Relaxed structures from a DFT study of interstitial O at the perfect basal screw dislocation in AlN (P63mc)

They can include metastable forms and reference structures, such as a clean host or a free molecule. Learned potentials proposed many of the starting structures, and made any amorphous part.

The defect in the perfect supercell (Al288N288O, charge +1, net moment 1 μB), relaxed in r2SCAN:
577
Lattice="16.144 -14.9349 0 16.144 14.9349 0 0 0 12.4276" pbc="T T T"
N 17.885 -12.985 0.018
Al 14.342 -12.454 0.008
N 14.352 -10.557 0.005
N 19.73 -10.573 0.006
Al 12.555 -9.969 0.003
Al 17.935 -9.964 0.007
N 12.559 -8.07 0.001
N 17.939 -8.068 0.005
N 23.317 -8.065 0.001
Al 14.35 -7.473 0.002
Al 19.73 -7.472 0.005
N 14.353 -5.577 0
N 19.732 -5.576 0.003
N 25.11 -5.579 0.002
Al 17.938 -4.985 0.002
Al 23.317 -4.988 0.003
N 17.938 -3.087 0
N 23.317 -3.09 0.002
N 28.698 -3.093 0.004
Al 14.353 -2.501 -0.001
Al 19.731 -2.498 0.001
Al 25.11 -2.502 0.003
N 14.352 -0.602 -0.001
N 19.731 -0.599 0.001
N 25.111 -0.603 0.003
N 30.489 -0.602 0.009
Al 17.938 -0.011 0
Al 23.317 -0.012 0.002
Al 28.688 -0.014 0.005
N 7.169 1.884 0.004
N 17.937 1.89 -0.001
N 23.319 1.888 0.001
N 28.698 1.885 0.005
Al 3.575 2.464 0.022
Al 14.349 2.474 -0.001
Al 19.731 2.477 -0.001
Al 25.113 2.472 0.002
N 8.965 4.373 0
N 14.346 4.374 0
N 25.117 4.371 0.001
Al 7.177 4.977 0
Al 12.553 4.963 0
Al 23.324 4.954 0
N 12.552 6.863 0.001
N 23.328 6.853 -0.001
Al 14.345 7.449 0
Al 8.967 7.458 0.001
N 14.348 9.352 0
Al 12.551 9.94 0.002
Al 17.905 9.897 0
N 17.927 11.81 0.008
Al 14.345 12.427 0.006
Al 1.539 0.109 0.073
O 3.294 -0.198 0.495
N 6.289 -5.595 1.548
Al 9.872 -4.996 1.549
N 9.867 -3.095 1.546
Al 6.272 -2.514 1.541
Al 11.664 -2.504 1.55
N 6.247 -0.598 1.544
Al 9.872 -0.015 1.548
N 20.629 6.871 1.548
N 15.233 -13.045 1.569
Al 17.01 -12.413 1.591
N 11.662 -10.56 1.557
N 17.034 -10.533 1.571
Al 15.237 -9.954 1.561
Al 20.627 -9.964 1.56
N 9.87 -8.072 1.552
N 15.245 -8.061 1.556
N 20.626 -8.068 1.557
Al 11.663 -7.481 1.554
Al 17.04 -7.473 1.557
Al 22.42 -7.476 1.556
N 11.664 -5.582 1.552
N 17.043 -5.576 1.555
N 22.421 -5.578 1.556
Al 15.249 -4.987 1.554
Al 20.628 -4.985 1.556
Al 26.006 -4.991 1.556
N 4.486 -3.126 1.559
N 15.249 -3.089 1.552
N 20.628 -3.088 1.555
N 26.007 -3.092 1.556
Al 17.042 -2.499 1.554
Al 22.421 -2.499 1.555
Al 27.798 -2.505 1.558
N 0.824 -0.605 1.61
N 11.66 -0.604 1.55
N 17.042 -0.599 1.553
N 22.421 -0.6 1.555
N 27.799 -0.604 1.56
Al 15.249 -0.012 1.552
Al 20.628 -0.011 1.554
Al 26.004 -0.015 1.557
Al 31.327 -0.011 1.594
N 9.863 1.884 1.552
N 15.246 1.888 1.552
N 20.628 1.889 1.552
N 26.009 1.885 1.556
N 4.5 1.95 1.606
Al 6.301 2.511 1.562
Al 11.66 2.475 1.552
Al 17.04 2.476 1.552
Al 22.421 2.474 1.554
Al 27.799 2.476 1.559
N 6.283 4.395 1.557
N 11.655 4.374 1.553
N 17.038 4.378 1.551
N 22.422 4.376 1.553
Al 9.864 4.966 1.554
Al 15.242 4.961 1.553
Al 20.629 4.963 1.551
Al 26.012 4.962 1.554
N 9.861 6.864 1.555
N 15.241 6.861 1.554
Al 17.034 7.44 1.558
Al 22.432 7.438 1.55
Al 11.655 7.452 1.554
N 17.032 9.342 1.561
N 11.656 9.352 1.555
Al 15.236 9.935 1.558
Al 20.645 9.896 1.574
N 15.241 11.837 1.56
Al 17.029 12.422 1.564
Al 4.55 0.109 1.794
N 17.934 -13.042 3.117
Al 14.336 -12.452 3.123
N 14.349 -10.556 3.115
N 19.724 -10.533 3.123
Al 12.554 -9.967 3.111
Al 17.931 -9.944 3.123
N 12.559 -8.069 3.108
N 17.936 -8.055 3.114
N 23.317 -8.063 3.112
Al 8.974 -7.485 3.105
Al 14.351 -7.475 3.111
Al 19.732 -7.472 3.112
N 8.973 -5.583 3.103
N 14.353 -5.577 3.108
N 19.733 -5.576 3.11
N 25.111 -5.579 3.109
Al 7.183 -4.998 3.102
Al 12.56 -4.991 3.105
Al 17.939 -4.986 3.109
Al 23.317 -4.988 3.109
N 7.174 -3.091 3.092
N 12.559 -3.092 3.102
N 17.939 -3.088 3.107
N 23.317 -3.09 3.109
N 28.693 -3.097 3.112
Al 3.583 -2.514 3.109
Al 8.974 -2.511 3.099
Al 14.353 -2.501 3.105
Al 19.732 -2.498 3.108
Al 25.11 -2.503 3.11
N 8.971 -0.609 3.099
N 14.352 -0.601 3.105
N 19.732 -0.599 3.107
N 25.11 -0.603 3.111
N 30.464 -0.61 3.136
Al 1.771 -0.008 3.143
Al 7.195 -0.015 3.112
Al 12.56 -0.014 3.103
Al 17.939 -0.011 3.106
Al 23.317 -0.013 3.109
Al 28.677 -0.014 3.122
N 7.177 1.883 3.109
N 12.555 1.886 3.105
N 17.937 1.89 3.105
N 23.319 1.886 3.107
N 28.693 1.885 3.115
Al 3.573 2.522 3.148
Al 8.975 2.478 3.108
Al 14.349 2.475 3.106
Al 19.731 2.475 3.106
Al 25.112 2.473 3.109
N 8.966 4.375 3.108
N 14.346 4.375 3.107
N 19.731 4.377 3.104
N 25.115 4.373 3.107
Al 7.178 4.978 3.114
Al 12.553 4.963 3.107
Al 17.935 4.958 3.107
Al 23.322 4.959 3.107
N 12.551 6.863 3.108
N 17.935 6.859 3.108
N 23.324 6.859 3.105
Al 14.344 7.449 3.108
Al 19.728 7.438 3.109
Al 8.968 7.458 3.109
N 19.726 9.34 3.108
N 14.344 9.35 3.11
Al 12.549 9.939 3.11
Al 17.933 9.934 3.11
N 17.935 11.842 3.11
Al 14.338 12.424 3.117
N 3.575 -0.607 3.18
N 15.243 -13.05 4.669
Al 17.032 -12.454 4.678
N 11.661 -10.56 4.665
N 17.04 -10.557 4.671
Al 15.245 -9.964 4.668
Al 20.63 -9.953 4.674
N 9.87 -8.073 4.658
N 15.249 -8.067 4.663
N 20.629 -8.06 4.668
Al 11.663 -7.482 4.661
Al 17.04 -7.469 4.667
Al 22.422 -7.471 4.666
N 6.281 -5.587 4.651
N 11.665 -5.582 4.658
N 17.043 -5.574 4.664
N 22.421 -5.576 4.664
Al 9.873 -4.997 4.656
Al 15.25 -4.987 4.661
Al 20.628 -4.986 4.664
Al 26.005 -4.992 4.664
N 4.487 -3.103 4.65
N 9.87 -3.096 4.651
N 15.25 -3.089 4.658
N 20.627 -3.088 4.662
N 26.005 -3.093 4.664
Al 6.281 -2.512 4.651
Al 11.666 -2.505 4.655
Al 17.043 -2.499 4.66
Al 22.421 -2.5 4.663
Al 27.796 -2.506 4.667
N 0.882 -0.607 4.683
N 6.278 -0.605 4.654
N 11.663 -0.605 4.656
N 17.042 -0.6 4.659
N 22.421 -0.601 4.662
N 27.792 -0.606 4.673
Al 4.486 -0.011 4.707
Al 9.875 -0.016 4.654
Al 15.25 -0.013 4.658
Al 20.628 -0.013 4.661
Al 26.001 -0.015 4.667
Al 31.375 -0.016 4.677
N 4.484 1.889 4.678
N 9.866 1.883 4.658
N 15.246 1.887 4.659
N 20.628 1.887 4.659
N 26.007 1.885 4.664
Al 6.281 2.482 4.665
Al 11.662 2.475 4.659
Al 17.04 2.474 4.659
Al 22.422 2.472 4.661
Al 27.798 2.476 4.668
N 6.276 4.378 4.663
N 11.656 4.374 4.66
N 17.038 4.374 4.659
N 22.423 4.372 4.659
Al 9.865 4.966 4.662
Al 15.244 4.962 4.66
Al 20.63 4.957 4.659
Al 26.011 4.962 4.661
N 9.861 6.864 4.662
N 15.243 6.863 4.661
N 20.631 6.858 4.656
Al 17.036 7.447 4.66
Al 22.426 7.445 4.656
Al 11.655 7.452 4.662
N 11.655 9.351 4.664
N 17.037 9.35 4.66
Al 15.241 9.937 4.663
Al 20.631 9.93 4.657
N 15.243 11.838 4.666
Al 17.033 12.425 4.669
N 17.938 -13.053 6.226
Al 14.345 -12.459 6.223
N 14.352 -10.56 6.221
N 19.731 -10.556 6.224
Al 12.557 -9.97 6.217
Al 17.936 -9.962 6.222
N 12.561 -8.072 6.214
N 17.938 -8.066 6.219
N 23.316 -8.069 6.218
Al 8.974 -7.487 6.211
Al 14.353 -7.478 6.217
Al 19.731 -7.471 6.221
N 8.975 -5.587 6.208
N 14.355 -5.58 6.214
N 19.732 -5.575 6.218
N 25.11 -5.581 6.217
Al 7.183 -5.003 6.204
Al 12.563 -4.993 6.211
Al 17.939 -4.984 6.217
Al 23.317 -4.988 6.217
N 7.184 -3.1 6.197
N 12.562 -3.093 6.207
N 17.938 -3.087 6.215
N 23.317 -3.09 6.217
N 28.697 -3.095 6.219
Al 3.587 -2.521 6.203
Al 8.979 -2.51 6.204
Al 14.355 -2.501 6.211
Al 19.732 -2.498 6.215
Al 25.109 -2.503 6.218
N 3.577 -0.618 6.216
N 8.978 -0.608 6.205
N 14.355 -0.602 6.211
N 19.732 -0.6 6.215
N 25.109 -0.604 6.219
N 30.488 -0.607 6.228
Al 1.785 -0.019 6.23
Al 7.191 -0.016 6.202
Al 12.565 -0.014 6.208
Al 17.938 -0.013 6.213
Al 23.316 -0.014 6.216
Al 28.693 -0.016 6.222
N 7.177 1.883 6.214
N 12.556 1.886 6.211
N 17.936 1.887 6.213
N 23.319 1.885 6.214
N 28.699 1.884 6.219
Al 3.584 2.485 6.228
Al 8.973 2.477 6.212
Al 14.35 2.475 6.212
Al 19.73 2.472 6.212
Al 25.111 2.473 6.216
N 8.966 4.374 6.215
N 14.347 4.375 6.213
N 19.729 4.372 6.21
N 25.115 4.372 6.214
Al 7.176 4.969 6.217
Al 12.554 4.963 6.214
Al 17.935 4.959 6.212
Al 23.322 4.958 6.211
N 12.552 6.863 6.215
N 17.936 6.86 6.212
N 23.324 6.859 6.207
Al 14.345 7.45 6.214
Al 19.731 7.441 6.207
Al 8.967 7.456 6.216
N 19.729 9.342 6.202
N 14.346 9.35 6.216
Al 12.551 9.94 6.217
Al 17.935 9.932 6.212
N 17.937 11.836 6.217
Al 14.345 12.427 6.221
N 4.497 -3.114 7.739
Al 6.291 -2.521 7.749
Al 4.497 -0.018 7.72
Al 20.635 9.919 7.748
N 15.247 -13.051 7.776
Al 17.037 -12.458 7.776
N 11.662 -10.562 7.77
N 17.042 -10.56 7.775
Al 15.247 -9.967 7.773
Al 20.63 -9.963 7.775
N 9.872 -8.075 7.763
N 15.25 -8.069 7.77
N 20.627 -8.068 7.774
Al 11.665 -7.483 7.766
Al 17.041 -7.473 7.771
Al 22.421 -7.476 7.771
N 6.284 -5.595 7.757
N 11.668 -5.584 7.764
N 17.043 -5.576 7.77
N 22.421 -5.579 7.77
Al 9.877 -4.999 7.759
Al 15.25 -4.988 7.768
Al 20.628 -4.985 7.771
Al 26.006 -4.992 7.77
N 9.879 -3.099 7.753
N 15.249 -3.089 7.766
N 20.628 -3.088 7.769
N 26.007 -3.093 7.771
Al 11.671 -2.506 7.76
Al 17.042 -2.499 7.768
Al 22.421 -2.5 7.77
Al 27.799 -2.506 7.772
N 0.893 -0.608 7.787
N 6.289 -0.612 7.751
N 11.673 -0.606 7.76
N 17.042 -0.6 7.768
N 22.42 -0.601 7.77
N 27.8 -0.606 7.774
Al 9.888 -0.015 7.752
Al 15.249 -0.013 7.766
Al 20.627 -0.012 7.768
Al 26.006 -0.016 7.771
Al 31.386 -0.016 7.775
N 4.487 1.88 7.777
N 9.867 1.884 7.764
N 15.245 1.886 7.766
N 20.627 1.888 7.767
N 26.009 1.884 7.769
Al 6.283 2.478 7.766
Al 11.663 2.476 7.765
Al 17.039 2.473 7.766
Al 22.422 2.471 7.767
Al 27.801 2.474 7.771
N 6.277 4.374 7.77
N 11.656 4.374 7.767
N 17.037 4.372 7.765
N 22.424 4.37 7.764
Al 9.865 4.966 7.768
Al 15.244 4.961 7.766
Al 20.631 4.953 7.761
Al 26.013 4.96 7.767
N 9.862 6.864 7.77
N 15.243 6.862 7.767
N 20.633 6.851 7.756
Al 17.036 7.445 7.764
Al 22.427 7.438 7.76
Al 11.656 7.452 7.769
N 17.037 9.348 7.765
N 11.656 9.352 7.77
Al 15.242 9.937 7.768
N 15.248 11.838 7.773
Al 17.039 12.423 7.772
N 3.593 -0.63 9.247
N 17.938 -13.051 9.336
Al 14.343 -12.457 9.324
N 14.351 -10.56 9.326
N 19.732 -10.562 9.331
Al 12.556 -9.97 9.323
Al 17.937 -9.957 9.323
N 12.56 -8.071 9.321
N 17.94 -8.064 9.324
N 23.316 -8.07 9.325
Al 8.978 -7.491 9.316
Al 14.352 -7.476 9.322
Al 19.732 -7.472 9.326
N 8.984 -5.591 9.312
N 14.354 -5.579 9.321
N 19.732 -5.576 9.324
N 25.11 -5.581 9.323
Al 7.194 -5.013 9.303
Al 12.561 -4.992 9.318
Al 17.939 -4.986 9.323
Al 23.317 -4.988 9.323
N 7.201 -3.112 9.293
N 12.56 -3.093 9.318
N 17.938 -3.088 9.322
N 23.317 -3.09 9.323
N 28.699 -3.094 9.325
Al 3.602 -2.545 9.287
Al 8.99 -2.514 9.306
Al 14.354 -2.501 9.32
Al 19.731 -2.498 9.323
Al 25.11 -2.502 9.324
N 9.003 -0.613 9.303
N 14.353 -0.602 9.32
N 19.731 -0.599 9.322
N 25.111 -0.603 9.324
N 30.492 -0.609 9.327
Al 1.8 -0.014 9.326
Al 7.235 -0.019 9.276
Al 12.561 -0.015 9.318
Al 17.938 -0.011 9.321
Al 23.317 -0.013 9.323
Al 28.693 -0.016 9.325
N 7.176 1.88 9.32
N 12.555 1.885 9.319
N 17.936 1.89 9.32
N 23.319 1.887 9.322
N 28.699 1.883 9.325
Al 3.58 2.484 9.324
Al 8.976 2.478 9.318
Al 14.349 2.474 9.319
Al 19.731 2.475 9.32
Al 25.113 2.472 9.323
N 8.966 4.374 9.322
N 14.347 4.374 9.32
N 19.731 4.377 9.319
N 25.118 4.371 9.321
Al 7.174 4.968 9.322
Al 12.554 4.963 9.321
Al 17.933 4.954 9.318
Al 23.324 4.953 9.316
N 12.552 6.863 9.322
N 17.932 6.853 9.316
N 23.328 6.851 9.31
Al 14.345 7.45 9.32
Al 19.726 7.423 9.303
Al 8.966 7.456 9.323
N 19.724 9.317 9.289
N 14.346 9.352 9.322
Al 12.551 9.94 9.323
Al 17.937 9.925 9.315
N 17.945 11.835 9.328
Al 14.347 12.424 9.324
Al 4.633 0.006 10.634
N 4.54 -3.211 10.782
Al 6.307 -2.544 10.84
N 6.356 -0.63 10.822
Al 20.663 9.85 10.815
N 15.243 -13.051 10.88
Al 17.02 -12.423 10.866
N 11.663 -10.561 10.877
N 17.037 -10.54 10.874
Al 15.241 -9.957 10.878
Al 20.626 -9.962 10.883
N 9.871 -8.075 10.872
N 15.247 -8.063 10.877
N 20.626 -8.069 10.88
Al 11.664 -7.482 10.874
Al 17.042 -7.475 10.878
Al 22.42 -7.474 10.877
N 6.311 -5.618 10.861
N 11.665 -5.583 10.872
N 17.043 -5.578 10.877
N 22.42 -5.578 10.876
Al 9.874 -4.999 10.869
Al 15.25 -4.988 10.874
Al 20.628 -4.985 10.877
Al 26.006 -4.991 10.876
N 9.87 -3.096 10.869
N 15.249 -3.089 10.873
N 20.628 -3.087 10.876
N 26.008 -3.092 10.877
Al 11.665 -2.505 10.871
Al 17.042 -2.498 10.875
Al 22.421 -2.499 10.877
Al 27.8 -2.505 10.878
N 0.912 -0.598 10.906
N 11.663 -0.605 10.873
N 17.041 -0.599 10.874
N 22.421 -0.6 10.876
N 27.801 -0.605 10.879
Al 9.874 -0.018 10.87
Al 15.249 -0.012 10.873
Al 20.628 -0.011 10.875
Al 26.006 -0.015 10.877
Al 31.367 -0.014 10.873
N 4.481 1.85 10.888
N 9.863 1.882 10.873
N 15.245 1.888 10.873
N 20.628 1.889 10.874
N 26.01 1.884 10.876
Al 6.289 2.484 10.878
Al 11.66 2.474 10.873
Al 17.039 2.475 10.874
Al 22.422 2.474 10.874
Al 27.801 2.475 10.878
N 6.273 4.373 10.877
N 11.656 4.373 10.874
N 17.038 4.377 10.875
N 22.423 4.376 10.873
Al 9.865 4.966 10.875
Al 15.242 4.96 10.874
Al 20.629 4.961 10.872
Al 26.012 4.96 10.874
N 9.862 6.864 10.876
N 15.241 6.86 10.874
N 20.631 6.87 10.869
Al 17.034 7.439 10.867
Al 22.441 7.424 10.867
Al 11.656 7.453 10.875
N 17.034 9.341 10.866
N 11.656 9.353 10.876
Al 15.24 9.938 10.873
N 15.253 11.845 10.88
Al 17.047 12.421 10.882
N 3.852 -1.034 11.978
Al 8.976 -7.488 12.425
N 8.976 -5.586 12.424
Al 7.184 -5.009 12.419
Al 12.56 -4.991 12.426
N 7.172 -3.099 12.418
N 12.559 -3.092 12.425
Al 3.622 -2.864 12.362
Al 8.974 -2.509 12.421
N 8.965 -0.607 12.426
Al 7.18 -0.013 12.414
Al 12.56 -0.015 12.426
N 12.554 1.885 12.426
Al 8.972 2.476 12.426
N 19.731 4.38 12.425
Al 17.937 4.964 12.426
N 17.938 6.872 12.426
Al 19.732 7.45 12.423
N 19.736 9.382 12.414
